[r2SCAN+rVV10 shifted to the HSE06 gap] K2Na2P2S6 (C2/m): long-wavelength index of refraction = 1.97, ion-clamped dielectric constant = 3.89, RI at 589 nm = 2.04, birefringence in the long-wavelength limit = 0.123, optical anisotropy Δn (589 nm) = 0.136, Abbe coefficient = 22
[r2SCAN+U+rVV10] Cl8CsMnSn2 (P-1): ΔE_f = -1.39 eV atom⁻¹
[DFT (r2SCAN)] AlB2-type CaGa2 (P6/mmm): smallest gallium–gallium separation d_min = 2.45 Å, nearest-neighbour bond length d(Ca–Ga) = 3.29 Å
[DFT (r2SCAN)] CrPtRhV (I-4m2): bare intraband plasma frequency ħω_p = 4.42 eV, minimum unscreened plasma energy over polarizations = 4.02 eV, ħω of the lowest plasmon = 11.70 eV, solar absorptance of an opaque sample = 37 %, T_lum (film thickness 10 nm) = 12 %, hyperbolic bandwidth = 0.00 eV
[DFT (r2SCAN)] AlMg14Si (Amm2): CIE L* = 95, CIELAB red-green coordinate a* = 0.00, b* (CIELAB color) = 0.00, CIELAB chroma C* = 0.00
[r2SCAN+rVV10 shifted to the HSE06 gap] CdGa2SSe3 (P1): computed E_onset − E_g = 0.05 eV, absorption threshold for vertical transitions at α = 10 μm⁻¹ = 3.59 eV, direct optical absorption coefficient α at λ = 589 nm = 0.00 per μm, ideal solar cell efficiency for a 0.5 μm thick absorber with direct absorption only = 9.1 %
[r2SCAN+rVV10 shifted to the HSE06 gap] C6H6OS4 (Cc): long-wavelength index of refraction = 1.92, ion-clamped dielectric constant = 3.67, RI at 589 nm = 1.97, birefringence in the long-wavelength limit = 0.269, optical anisotropy Δn (589 nm) = 0.303, Abbe coefficient = 20
[DFT (r2SCAN)] G-phase Co16Si7Ti6: shear modulus G = 123 GPa, tensile modulus = 305 GPa, transverse contraction ratio = 0.25, ρ = 6.97 g cm⁻³, K = 200 GPa, universal elastic anisotropy index = 0.01
[DFT (r2SCAN)] RuSb2U (P4/nmm): absorptive part of the interband relative permittivity at 3 eV = 14, absorptive part of the interband relative permittivity at 5 eV = 10
[DFT (r2SCAN)] CNiPdSc2 (P4/mmm): absolute value of the nuclear quadrupole coupling constant of nickel = 26.3 MHz, highest ν_NQR(Ni) = 13.1 MHz, V_zz(Pd) = 2.05 ×10²¹ V/m², η of the EFG at Pd = 0.00, absolute value of the nuclear quadrupole coupling constant of palladium = 32.7 MHz, highest ν_NQR(Pd) = 9.81 MHz
[DFT (r2SCAN)] AgPt3Sb4Sr2 (P-4m2): hyperbolic bandwidth = 0.00 eV, average interband ε₂ between 800 and 2500 nm = 30
[DFT (r2SCAN)] AgCuMg4Pd2 (R-3m): dip position in the reflection spectrum = 530 nm, R_min at the reflectivity dip = 55 %
[r2SCAN+rVV10] C3H4CdIN3S (P2_1/c): number of 1s electrons per hydrogen atom in filled states = 0.7, H 1s-band center vs. VBM (occupied states) = -5.96 eV, number of 3p electrons per sulfur atom in filled states = 4.5, S 3p-band center vs. VBM (occupied states) = -1.73 eV, number of 5p electrons per iodine atom in filled states = 5.6, I 5p-band center vs. VBM (occupied states) = -0.72 eV
[r2SCAN+U shifted to the HSE06 gap] Sr4CrRuO8 (Cmmm): computed E_onset − E_g = 0.21 eV, absorption threshold for vertical transitions at α = 10 μm⁻¹ = 2.18 eV, direct optical absorption coefficient α at λ = 589 nm = 1.3 per μm, ideal solar cell efficiency for a 0.5 μm thick absorber with direct absorption only = 18.7 %
[r2SCAN+rVV10] C32H26CrN6S8 (P-1): number of 2p electrons per carbon atom in filled states = 2.6, C 2p-band center vs. VBM (occupied states) = -5.76 eV, number of 3p electrons per sulfur atom in filled states = 4.0, S 3p-band center vs. VBM (occupied states) = -3.74 eV
[r2SCAN+rVV10] AuI4K (P2_1/c): stiffness matrix element C44 = 7.7 GPa, stiffness matrix element C55 = 3.2 GPa, stiffness matrix element C66 = 6.3 GPa, stiffness matrix element C15 = -0.5 GPa, stiffness matrix element C25 = -2.6 GPa, stiffness matrix element C35 = -0.3 GPa
[DFT (r2SCAN)] BaPd4Ge4 (I4/m): average Bader volume per Ba atom = 27.8 Å³, average Bader volume per Pd atom = 19.0 Å³, average Bader volume per Ge atom = 19.1 Å³
[DFT (r2SCAN)] Am2LaN3 (C2/m): net magnetization = 2.00 μ_B/atom
[r2SCAN + SOC] C30H36B2O4 (P-1): magnitude of the valence-band spin splitting = 0.00 meV, valence-band spin-splitting constant = 0.00 eV Å, conduction-electron spin splitting = 0.00 meV, spin-splitting coefficient α for conduction electrons = 0.00 eV Å
[DFT (r2SCAN)] Rh3Ti4W (P4/mmm): stiffness matrix element C11 = 243 GPa, stiffness matrix element C12 = 220 GPa, stiffness matrix element C13 = 141 GPa, stiffness matrix element C33 = 329 GPa, stiffness matrix element C44 = 61.4 GPa, stiffness matrix element C66 = 70.5 GPa
[DFT (r2SCAN)] CuGa3V12 (Pmmm): cell volume per atom = 13.6 Å3/atom
[r2SCAN+rVV10] Au2NSr8 (C2/m): mean Bader charge on strontium atoms = 0.83 e, mean Bader charge on gold atoms = -2.31 e, mean Bader charge on nitrogen atoms = -2.06 e
[DFT (r2SCAN)] ordered PbZr0.8Ti0.2O3 (P1): number of 3d electrons per titanium atom in filled states = 1.9, Ti 3d-band center vs. VBM (occupied states) = -3.21 eV, number of 2p electrons per oxygen atom in filled states = 4.9, O 2p-band center vs. VBM (occupied states) = -2.30 eV
[DFT (r2SCAN)] Cr2FeNi (Pmmm): number of 3d electrons per chromium atom in filled states = 5.1, barycentre of the filled part of the Cr 3d band referenced to the Fermi energy = -2.23 eV, number of 3d electrons per iron atom in filled states = 6.6, barycentre of the filled part of the Fe 3d band referenced to the Fermi energy = -3.39 eV, number of 3d electrons per nickel atom in filled states = 8.8, barycentre of the filled part of the Ni 3d band referenced to the Fermi energy = -2.37 eV